Simulation summary

1. orthorhombic HfO2 [Pca21], F–Zr complex (F_O–Zr_Hf), most favourable atomic arrangement for each defect charge: DFT-r2SCAN (remark: not checked against measurements) relaxation volume (charge +1, Fermi level at the valence band top) 1.1 Å³, relaxation volume (charge +1, Fermi level at the conduction band bottom) 2.9 Å³, slope of the formation energy with tensile biaxial strain in the (001) plane (charge +1, Fermi level at the valence band top) -23 meV/%, slope of the formation energy with tensile strain under uniaxial stress along [100] (charge +1, Fermi level at the valence band top) -26 meV/%
2. diamond cubic Si [Fd-3m], Sb–N complex (Sb_Si–N_i), most favourable atomic arrangement for each defect charge: DFT-HSE06 relaxation volume (charge +1, Fermi level at the valence band top) 17.0 Å³, relaxation volume (charge +1, Fermi level at the conduction band bottom) 14.2 Å³, slope of the formation energy with tensile biaxial strain in the (001) plane (charge +1, Fermi level at the valence band top, minimum over orientations) -213 meV/%, slope of the formation energy with tensile biaxial strain in the (001) plane (charge +1, Fermi level at the valence band top, maximum over orientations) 33 meV/%, slope of the formation energy with tensile strain under uniaxial stress along [110] (charge +1, Fermi level at the valence band top, minimum over orientations) -105 meV/%, slope of the formation energy with tensile strain under uniaxial stress along [110] (charge +1, Fermi level at the valence band top, maximum over orientations) 75 meV/%